DFT results

Formula & System & Method & Remark & Post-reaction slab LUMO (vs. vacuum, any volatile product removed) [eV] \\
\hline
H-covered Si(111) & reaction AsH3(g) + H* → AsH2* + H2(g) (exchange with a surface group; the two bonds swap partners) at a surface Si atom, 1.15 nm² cell & HSE06-D3(BJ)//r2SCAN+rVV10 & its k-points omit Γ, so the gap may be too wide & -3.57 \\